Computed values

* Ta3NbC4 [C2/m], +1% uniaxial strain along [001]: TPSS density of states within about 0.2 eV of the Fermi energy 0.335 states/eV per atom
* hexagonal close-packed Rh, at 3 GPa: r2SCAN meta-GGA cell parameter a 2.697 Å, unit-cell parameter c 4.340 Å, crystal density 12.50 g/cm^3, ⟨dNN⟩ 2.671 Å, shortest Rh nearest-neighbour distance 2.671 Å, longest center-to-vertex distance in the Rh coordination polyhedron 2.697 Å [lab value: Rh (Fm-3m) at ambient pressure: density 12.41 g/cm³ (at STP)]
* CaMg2Fe2Ga [P21/m]: DFT (PBE) mean atomic volume 19.3 A^3/atom
* hexagonal Fe2Pd [P-6m2, hexagonal]: DFT (PBEsol) (remark: doubtful) magnetization M 1.91 μB per atom